DFT results

formula	symmetry	case	functional	remark	result
an extra Cu atom in organosilicate glass (SiCOH) with one methyl group to each Si	-	charge 0, mean over cells	DFT-r2SCAN	not checked against measurements; the glass is a bond-switching model; charge or spin leaves the guest in some cells; a lower path may be missing	migration barrier over 10 Å from the lowest-energy site 1.51 eV
bare monoclinic HfO2(001)	-	ordered monolayer of the alcohol C12H26O (R-OH → RO* + H*, R = dodecyl, H* on a surface anion), 2.53 molecules per nm², 2 per cell	optB88-vdW on rev-vdW-DF2 geometries	not checked against measurements; includes a rearrangement of the surface	reaction energy per molecule relative to the uncoated surface and gas-phase molecules (negative = favorable) -3.47 eV
delta-Al3Pd2	-	-	DFT-HSE06	not checked against measurements	total Fermi surface area, summed over both spins 21.3 Å⁻²; v_F (Fermi-surface average) 11.6 ×10⁵ m/s; DOS at E_F 0.198 states/(eV atom)
(2×1) Si(100) with Cl on every dimer atom, one each	-	etch step (*Si)2SiCl2 + Cl2(g) → (*Si)SiCl3 + *SiCl (Cl2 breaking the Si-Si back bond; once the site has reacted with 1 Cl2), periodic surface cell, 1.18 nm² in area	r2SCAN+rVV10	includes the strain of a crowded layer	ZPE(TS) − ZPE(adsorbed state) 0.00 eV; ΔZPE‡ (separated reactants → TS) 0.01 eV; zero-point correction to the adsorption energy before reaction 0.01 eV; zero-point vibrational energy correction to the reaction energy, separated reactants to product 0.05 eV
hydrogen interstitial in a-Ga2O3	-	-1 charge state, OH with O bonded to Ga×2 (1.85/2.01 Å), d(H···O) = 1.61 Å to the next O	DFT-r2SCAN	a learned potential made the glass; this method's wavenumbers just missed their lab check	harmonic ν(O-H) 2926 cm⁻¹; O-H bond length 1.003 Å; QTAIM charge of H 0.64 e
C_Si defect near the polar-face SiO2/4H-SiC interface	-	3.2 Å into 4H-SiC from interface 1 (Si face, (0001), 4H-SiC/SiO2), site bonded to 4 C	DFT-HSE06	one site in one model; one charge is only metastable; this method missed its lab check; includes rebonding	E_vert(-1 → 0) − E_V in 4H-SiC 2.25 eV; reorganization energy in the final charge state, q = -1 → 0 1.14 eV; configuration coordinate displacement ΔQ for the 0/-1 transition 4.9 amu^½ Å
gaseous Rh(CO)(PMe3)⁺	-	cation of: carbonyl(trimethylphosphine)rhodium	ωB97M-V//ωB97X-D3(BJ)	-	spin multiplicity of the ground state 1
gaseous AlC4H12N, the monomer of Al2(NEt2)2H4	-	from the crystal with space group P21/c, 2 formula units per primitive cell	rev-vdW-DF2	-	electric dipole moment 1.25 D; minimum harmonic wave number 44 cm⁻¹
a-InGaO (In:Ga = 3:1)	-	In atom (bonded to 6 O; 3.81 Å from the defect) at an O vacancy (charge +2; the missing O was bonded to 3 In and 1 Ga; nearest metals In at 2.4 Å, In at 2.4 Å, In at 2.7 Å, Ga at 3.0 Å and Ga at 3.5 Å)	DFT-r2SCAN	such values missed their lab check, which had only other elements; a learned potential made the glass; includes a lasting rearrangement of the glass; the sign means little, as η is near 1	¹¹⁵In NQCC (C_Q) 149 MHz; EFG asymmetry parameter η 0.98
RuTi	Pm-3m	Al migration by the vacancy mechanism, on Ru's site, paired with a vacancy of Ru, rich limits set by the pure elements or spontaneous vacancies, ignoring other compounds	optB86b-vdW on r2SCAN geometries	the same calculation in r2SCAN missed its lab check; a structure wasn't relaxed in its final electronic state; an upper bound; diffusion in real samples may be far faster	diffusion activation energy at the equilibrium vacancy concentration under Ru-rich conditions 6.73 eV; diffusion activation energy at the equilibrium vacancy concentration under Ti-rich conditions 5.20 eV
InGaZnO4 with an amorphous structure	-	O atom (bonded to 1 In, 1 Ga and 1 Zn; 3.04 Å from the defect) at an O vacancy holding two H (charge 0; as two H on metals; the missing O was bonded to 1 In, 1 Ga and 1 Zn; nearest metals Ga at 1.9 Å, Zn at 2.3 Å, In at 2.5 Å, Ga at 2.8 Å and Ga at 3.1 Å)	HSE06 on r2SCAN geometries	such values missed their lab check; a learned potential made the glass; includes a lasting rearrangement of the glass	C_Q(¹⁷O) 5.50 MHz
3C-SiC	-	lead-on-carbon substitution (Pb_C)	DD-RSH-CAM	-	zero-phonon line for hole capture in charge state 0 1.28 eV; relaxation energy for hole capture in charge state 0 0.36 eV; average phonon energy for hole capture in charge state 0 78 meV; lower limit on the Huang–Rhys factor for hole capture by a center of charge 0 4.5; ΔE_b (classical, nonradiative hole capture, q = 0) 0.60 eV; peak photon energy emitted if hole capture by the 0 charge state is radiative 0.92 eV
TiSi2	Cmcm	interstitial oxygen diffusion, at the top of the highest barrier on the 3D diffusion pathway, 2 Si and 2 Ti neighboring O	DFT-r2SCAN	-	energy ħω of the lower of the two O modes transverse to the diffusion path (frozen lattice) 68 meV; ħω of O (stiffer of two modes perpendicular to the path, fixed host) 88 meV
gas-phase reaction Si(CH3)3(N(CH3)2) + Si(O)(OSiH3)3 → Si(CH2)(CH3)2(N(CH3)2) + Si(OH)(OSiH3)3	-	second reactant: a molecular model of a non-bridging oxygen, which is an Si-O radical; surface modeled: silica	ωB97M-V//ωB97X-D3(BJ)	not checked against measurements	heat of reaction ΔH at 298 K -83.9 kJ mol⁻¹; reaction Gibbs energy Δ_rG at 100 °C and 1 bar -83.4 kJ mol⁻¹; reaction Gibbs energy Δ_rG at 200 °C and 1 bar -83.6 kJ mol⁻¹; reaction Gibbs energy Δ_rG at 300 °C and 1 bar -84.1 kJ mol⁻¹; reaction Gibbs energy Δ_rG at 400 °C and 1 bar -84.7 kJ mol⁻¹
aqueous cleavage of the Sb-O bond of Sb(OH)2-OSb(OH)2 (a cluster model of the native oxide of a III-V compound of Sb) by acid hydrolysis with H3O⁺	-	3 additional explicit water molecules, 1 M etchant, associative mechanism	PBE0-D3(BJ)/SMD//B3LYP-D4	this method missed its lab check; the change with temperature is unreliable; probably too high, as the hydronium must stay beside the bond	log10 k (Eyring, per bond, k in s⁻¹, 80 °C, 1 M etchant) 8.6; log10 k (Eyring, per bond, k in s⁻¹, 160 °C, 1 M etchant) 7.4
dried amorphous SiO2, with strained, exposed Si and 1.4 free OH per nm²	-	O atom (in C2H3O2; bonded to C) of reacted acetic acid (split into C2H3O2 (on Si) and H (on O)), coverage 0.69 per nm²	PBEsol ΔSCF on r2SCAN+rVV10 geometries	not checked against measurements; one small patch, and a learned potential made the glass; the surface is metastable, as it has a lower form; other products may be lower	O 1s binding energy shift relative to O bonded to C in gas-phase AcOH -0.10 eV